Computed values

According to PBEsol+DMFT, MoVO$_5$ (Cm) has a maximum dynamically screened moment of a d shell in the paramagnetic state of 0.322 μ_B and a largest instantaneous d-shell magnetic moment of 1.559 μ_B.